Simulation summary

a shorted capacitor of wurtzite Al₀.₆₇Sc₀.₃₃N (0001) on Pt(111) and under Au(111) (8 cation planes thick, ordered alloy with zigzag chains of the rarer cation, fcc Pt and fcc Au strained to fit the film, abrupt single-domain model, at the top electrode) was studied in TASK on r2SCAN+rVV10 geometries (remark: the same calculation in r2SCAN+rVV10 missed its lab check; includes any change in the interface's bonding), where its change in the electron barrier on polarization switching (pointing away from the electrode minus toward it) equals 1.02 eV. an Y atom dissolved interstitially in amorphous Ru₅₀Ti₅₀ (optimized from starting points in the largest free-volume pockets, avg. over sites) was studied in r2SCAN (remark: a learned potential made the glass), where its Bader charge of Y (at rest) equals 1.48 e, its Bader volume of Y (at rest) equals 14.3 Å³, its magnetic moment of Y (at rest) equals 0 μB and its distance from Y to its nearest atom (at rest) equals 2.76 Å. Within HSE06, Auᵢ in Al₂AsSb (space group P4̄m2, no. 115) (ordered phase of the alloy) (remark: a lower state may be missing; a further charge may be stable; this method missed its lab check) is found to have a highest stable charge of 1 e and a lowest stable charge of -1 e. Within RPBE, magnesium diffusion in the Rh lattice (remark: the same calculation in r2SCAN missed its lab check) is found to have an activation energy including any defect formation of 3.31 eV. Within transition-state theory on PBEsol with r2SCAN+rVV10's prefactor, a single Co adatom on 1 ML pseudomorphic Pd/Cu(111) (remark: not checked against measurements; the adatom is metastable, as it's lower once it enters or rearranges the surface; the adatom is partly embedded, or the surface buckles under it; the added element's arrangement is assumed) is found to have a rate per path of hopping in the easiest direction (25 °C) of 9.7e+07 s⁻¹, a rate per path of hopping in the easiest direction (100 °C) of 7.3e+08 s⁻¹, a rate per path of hopping in the easiest direction (250 °C) of 7.3e+09 s⁻¹ and a rate per path of hopping in the easiest direction (400 °C) of 2.6e+10 s⁻¹. Within harmonic transition-state theory on optB88-vdW//rev-vdW-DF2, the cleavage of adsorbed SiClI₂ into adsorbed SiI₂ and one Cl adatom on the Si-terminated (021) face of TiSi₂ in the C49 structure (lattice constants ordered a < c < b) (remark: the same calculation in rev-vdW-DF2 missed its lab check on barriers; the surface itself rearranges; an adsorbate has partly split) is found to have a log10 of the forward rate constant in s⁻¹ (200 °C) of 7.8, a log10 of the forward rate constant in s⁻¹ (300 °C) of 8.7 and a log10 of the forward rate constant in s⁻¹ (400 °C) of 9.4. Within LAK on r2SCAN geometries, a Ga atom (bonded to 5 O; 3.23 Å from the defect) at interstitial H (charge +1; as a hydroxyl; nearest metals Ga at 2.4 Å, Ga at 2.5 Å, Ga at 3.0 Å, Ga at 3.1 Å and Ga at 3.2 Å) in amorphous Ga2O3 (remark: such values missed their lab check; a learned potential made the glass) is found to have a quadrupole coupling C_Q of ⁷¹Ga of -8.0 MHz. the aqueous equilibrium [TeO2(OH)(H2O)]⁻ ⇌ [TeO3]²⁻ + H2O + H⁺ was studied in r2SCAN-D4/SMD//B3LYP-D4 with 12 explicit outer waters (remark: the same calculation in ωB97M-V/SMD missed its lab check; the method's mean absolute error on like measurements is 2.6 log units), where its pKa at 25 °C equals 8.5. Within r2SCAN+rVV10, the reaction Si-H + H2 → Si-H + H2 of one molecule with one Si-H bond in non-crystalline SiCN hydrogenated to 21 at.% H (cell formula Si₄₆N₃₂C₂₆H₂₈) (at one 1.49 Å bond picked as typical, with the attacked Si bonded to 1 H, 1 N and 2 C, and the leaving H to 1 Si, in the product) (remark: the glass is a bond-switching model) is found to have a distance from the attacked Si to the molecule's attacking H of 1.49 Å. Within r2SCAN on r2SCAN+rVV10 geometries, a surface O atom (bonded to H, and to Si of the adsorbate; accepting an H bond from O, donating an H bond to O; 0.3 Å above the adsorbate-free surface's top heavy atom) beside reacted SiH2Cl2 (split into ClH3OSi (with OH from the slab, with no bond to the surface) and Cl (on Al)) on hydroxylated α-Al₂O₃(0001) substrate with 5.1 × 10¹⁴ terminal and 5.1 × 10¹⁴ bridging OH groups per cm² (surface coverage 0.73 nm⁻²) (remark: other products may be lower) is found to have a Bader charge of O (ground state) of -1.52 e and a Bader charge of O (with the core hole, counting its charge) of -0.89 e. InGaZnO₄:Pb (R3m, 11.1% substitution on the Zn site, [Pb] = 1.4×10²¹ cm⁻³) (Ga/Zn layer-ordered crystal, periodic neutral dopants, pristine r2SCAN cell, no SOC) was studied in r2SCAN (remark: not checked against measurements; the conduction band edge is ill-defined), where its shift on doping of the lowest level into which the conduction band edge splits equals -0.956 eV, its spectral weight of the lowest level into which the conduction band edge splits equals 45 %, its shift on doping of the second-lowest level into which the conduction band edge splits equals 0.588 eV and its spectral weight of the second-lowest level into which the conduction band edge splits equals 53 %. Within r2SCAN, cleavage through a sheet of interstitial H in the (111) plane of Ir (space group Fm-3m) (5.21 H per nm² or 1 per 3 primitive cells of the plane, neutral cell, cut between atomic planes 2.22 Å apart, with H on the relaxed surface after cleaving) is found to have a work function (of the face with H) of 5.49 eV. Within r2SCAN on HSE06 geometries, C_B–Mg_B in hexagonal BN (at the measured lattice, charge +1, spin 1/2, about C1 symmetry, nucleus: B with 3 N at 1.42 to 1.44 Å, 1.42 Å from the atom with the most spin) (remark: in a test radical the isotropic part was over 25% off the all-electron value) is found to have an isotropic ¹¹B hyperfine coupling a of -18.3 MHz and an axial ¹¹B hyperfine coupling b (A∥ = a + 2b) of 3.26 MHz. Within PBE0-D3(BJ) on r2SCAN+rVV10 geometries, one triplet O2 molecule in amorphous Y2O3 (remark: not checked against measurements; a learned potential made the glass; the search can miss sites where the gas takes an electron or reacts; in some cells counted from a lower form of the glass, or the gas is partly an ion, which semilocal DFT favours, or some of the gas's spin passes to the glass, or another electronic state may be lower) is found to have a solution energy at the lowest site (from the free gas, negative if bound, median over 5 cells) of 0.80 eV. Within HSE06, Al_Si–F_O in alpha-quartz O₂Si (energetically preferred configuration in each charge state) (remark: the pair may not be bound; not checked against measurements) is found to have a change in formation energy at a hydrostatic volume change of -1.5% (charge -2, Fermi level at the valence band top) of 44 meV, a change in formation energy at a hydrostatic volume change of +1.5% (charge -2, Fermi level at the valence band top) of -54 meV, a change in formation energy at -2% biaxial strain in the (001) plane (charge -2, Fermi level at the valence band top) of 113 meV, a change in formation energy at +2% biaxial strain in the (001) plane (charge -2, Fermi level at the valence band top) of -178 meV, a change in formation energy at -1% strain under uniaxial stress along [100] in the most favourable orientation (charge -2, Fermi level at the valence band top) of 5 meV and a change in formation energy at +1% strain under uniaxial stress along [100] in the most favourable orientation (charge -2, Fermi level at the valence band top) of -86 meV. Hf_Si–V_N in beta-N₄Si₃ (3-fold Si-coordinated N site, mean distance 1.73 Å, total magnetic moment 0 μB for q = +1 and 1 μB for q = 0) was studied in r2SCAN (remark: such energies were too low in their lab check), where its vertical emission energy if radiative (electron capture at charge +1) equals 2.63 eV, its vertical photoionization energy (electron release from charge 0) equals 4.22 eV, its vertical emission energy if radiative (hole capture at charge 0) equals 0.77 eV and its vertical photoionization energy (hole release from charge +1) equals 2.36 eV. hydrogen in-diffusion at Ru(101̄1) (H coverage 1.5 atoms/nm², from the most stable subsurface site up to 2.15 Å deep to the most stable site at 2.15–4.3 Å depth, tunneling neglected) was studied in rev-vdW-DF2 + harmonic transition-state theory (remark: this method missed its lab check), where its log10 of the rate constant in s⁻¹ (200 °C) equals 8.5, its log10 of the rate constant in s⁻¹ (300 °C) equals 9.3 and its log10 of the rate constant in s⁻¹ (400 °C) equals 9.8. Within r2SCAN, an O atom (bonded to 3 In and 1 Ga; 3.08 Å from the defect) at interstitial H (charge -1; as H on metal; nearest metals In at 1.8 Å, Ga at 2.3 Å, Ga at 2.5 Å, In at 3.0 Å and In at 3.1 Å) in amorphous In-Ga oxide (In:Ga = 1:2) (remark: such values missed their lab check; a learned potential made the glass; usually not the lowest form at this charge) is found to have a quadrupole coupling C_Q of ¹⁷O of 1.26 MHz and a field-gradient asymmetry η of 0.57. An O atom (bonded to 1 Ga and 2 Zn at 1.82 to 1.92 Å) in amorphous Ga-Zn-O with Ga:Zn = 1:2 (defect-free, melt-quenched sample 4) was studied in r2SCAN (remark: such values missed their lab check; a learned potential made the glass), where its quadrupole coupling C_Q of ¹⁷O equals 5.64 MHz and its field-gradient asymmetry η equals 0.27. Within r2SCAN on r2SCAN+rVV10 geometries, a surface Mg atom (bonded to 5 O, and to F of the adsorbate; 0.1 Å above the adsorbate-free surface's top heavy atom) beside reacted NF3 (split into FN (on Mg and O) and 2 × F (on Mg)) on pristine MgO(100) (surface coverage 0.71 nm⁻²) (remark: other products may be lower) is found to have a Bader charge of Mg (ground state) of 1.68 e and a Bader charge of Mg (with the core hole, counting its charge) of 2.28 e. C_Si–V_Si in 4H-CSi (Si h site and Si k site, spin polarization 0 μB at q=0, 1 μB at q=-1, metastable atomic arrangement at q=-1) was studied in HSE06 (remark: the spin is unsure; may be a broken-symmetry spin state; such energies were too low in their lab check), where its vertical emission energy if radiative (electron capture at charge 0) equals 1.27 eV, its vertical photoionization energy (electron release from charge -1) equals 1.89 eV, its vertical emission energy if radiative (hole capture at charge -1) equals 1.25 eV and its vertical photoionization energy (hole release from charge 0) equals 1.87 eV. Within B2GP-PLYP-D3(BJ)//ωB97X-D3(BJ), gaseous WCl5(NCMe) (name: (acetonitrile)pentachlorotungsten) (remark: not checked against measurements; the ion may have a lower form) is found to have an adiabatic electron affinity of 2.92 eV. Within HSE06 on r2SCAN geometries, an O atom (bonded to 4 Zn at 1.87 to 2.19 Å) in amorphous In-Zn oxide (In:Zn = 1:5) (defect-free, quenched sample 6) (remark: such values missed their lab check; a learned potential made the glass) is found to have a quadrupole coupling C_Q of ¹⁷O of 3.19 MHz. Ag_Bi in BiSbTe₃ (space group P2/m, no. 10) (ordered phase of the alloy) was studied in DD-RSH-CAM, where its distance from the Ag atom to its nearest neighbour, Te (charge -2) equals 2.79 Å and its displacement of the Ag atom from the lattice site (charge -2) equals 0.84 Å. H/GaAs(110) with 17.7 H atoms nm⁻² adsorbed on the originally clean surface (1.35 nm² surface cell) was studied in r2SCAN+rVV10 (remark: a rebuilt layer, which a real surface needn't reach), where its mean Bader charge before the modification (lifted surface As bonded to 2 H of the added atoms) equals -0.63 e, its mean Bader charge after the modification (lifted surface As bonded to 2 H of the added atoms) equals 0.17 e, its mean length of the intact back bonds to Ga before the modification (lifted surface As bonded to 2 H of the added atoms) equals 2.417 Å and its mean length of the intact back bonds to Ga after the modification (lifted surface As bonded to 2 H of the added atoms) equals 2.495 Å. Within r2SCAN with half a core hole, an O atom (of a hydroxyl; neighbours Zn at 2.03 Å (which has 4 O), Zn at 2.07 Å (4 O), In at 2.33 Å (6 O); H at 0.965 Å; 0.97 Å from the defect) at interstitial H (charge +1; as a hydroxyl; nearest metals Zn at 2.6 Å, Zn at 2.6 Å, Zn at 2.7 Å, In at 2.9 Å and Ga at 3.1 Å) in a-InGaZnO₄ (cooling rate 270 K/ps) (broadening = 1 eV, energy calibrated to expt. ZnO peak) (remark: such values missed their lab check; a learned potential made the glass) is found to have an onset of the O K-edge absorption (where the cross-section reaches 0.25 Mb) of 533.92 eV, a centroid of the O K-edge absorption (over 528 to 548 eV) of 540.04 eV, a peak energy of the O K-edge absorption (1st of 5 peaks) of 536.4 eV, a peak energy of the O K-edge absorption (2nd of 5 peaks) of 538.1 eV, a peak energy of the O K-edge absorption (3rd of 5 peaks) of 541.7 eV and a peak energy of the O K-edge absorption (4th of 5 peaks) of 544.4 eV. SiH2I2 adsorbed on Si-terminated IrSi(011) (axes b < a < c) precovered with 4.4 PF3 per nm² (1.57 nm² cell) was studied in optB88-vdW//rev-vdW-DF2 (remark: the same calculation in rev-vdW-DF2 missed its lab check on clean surfaces), where its adsorption energy (negative if bound) equals -0.53 eV. Within r2SCAN+rVV10 on r2SCAN geometries, the recoil ejection of SiI from the surface of I-modified (100) Si (2×1 reconstruction, starting termination of one H per dimer atom, 5.1 I-for-H substitutions per nm²) (SiI recoiling as a unit along the outward normal, bound to the surface by 3 Si–Si bonds, its Si initially 2.35 Å below the uppermost atom, 1.18 nm² supercell at 0 K) (remark: the same calculation in r2SCAN missed its lab check on differences between elements' cohesive energies) is found to have a frozen-atom removal energy (to take neutral SiI far away with every atom frozen) of 6.45 eV. Within r2SCAN-D4//ωB97X-D3(BJ), the reactant complex of the gas-phase protolysis Rh(CH2CHCHCH2)Cp + CH3C(O)OH → Rh(CH2CHCHCH2)(CH3C(O)O) + CpH (spin-zero state) (remark: not checked against measurements) is found to have an enthalpy at 298 K relative to the separated reactants of -34.7 kJ/mol. Ag_4 cluster supported on a MoSe₂ monolayer (lowest-energy structure found, unreacted with the surface) was studied in rev-vdW-DF2 (remark: the same calculation in r2SCAN+rVV10 missed its lab check; the program warned about an electronic state), where its energy to detach one atom as an isolated adatom equals 1.26 eV. Within B3LYP-D4/C-PCM, the third intermediate in the aqueous cleavage of the Si-O bond of Si(CH3)(OH)2-OSi(OH)3 (a cluster model of a low-k organosilicate) by HF2⁻ with NH4⁺ (3 further explicit waters, etchant at 1 mol/L, its parts already together, associative path; at this point: adduct) is found to have a Si-O distance (bond to the leaving group) of 2.007 Å, a Si-F distance (new bond) of 1.704 Å and an angle between the new bond and the bond to the leaving group of 174 degrees. Within r2SCAN+rVV10, a free-standing (010) slab of polar orthorhombic (Pca21) Hf₀.₅Zr₀.₅O₂ with 6 cation layers (polar axis c, Hf and Zr in alternate planes, 2×1 cell, bare, doped with 1 La for Hf and 1 interstitial H per 53 Å² cell, dopants in the middle layers) (remark: not checked against measurements; the doped film is only metastable; includes a lasting rearrangement of the host) is found to have a mean effective coordination number of La of 7.5, a mean bond length of La of 2.442 Å, a mean Bader charge of La of 2.16 e, a shortest distance from La to H of 4.62 Å and a mean change in the bond vectors far from the dopants of 0.11 Å.